Calculated properties

With DFT-r2SCAN, we obtain for hexagonal Ni13Ti3 (space group P-6m2) a total magnetic moment per atom of 0.19 μB per atom.